Computed values

monoclinic Cs4KNaAt6 [C2/m, No. 12] by r²SCAN-L (remark: doubtful: it includes the strain energy of another functional's geometry) → energy of mixing from Cs2KAt3 and Cs2NaAt3 in the P-3m1 structure 1.598 meV/atom